thermal ALD of Ru on Ru(101̄1) using Ru(chd)(CO)₃ and O₃, doses: 10 Pa for 2 s then 100 Pa for 10 s, with 5 s purges, chd: 1,3-cyclohexadiene; a mean-field microkinetic model on r²SCAN+rVV10//rev-vdW-DF2 (worse than guessing on published processes) (remark: this model missed its lab check; the precursor already loosens a ligand as it lands; the model has no sink for the precursor's carbon, so any that stays limits growth; saturation is unsure, as dense layers rebuild the surface; unlimited, CVD-like growth from an endless supply of gas, with solid C favoured); net Ru growth per cycle (400 °C): 120000 atoms/nm²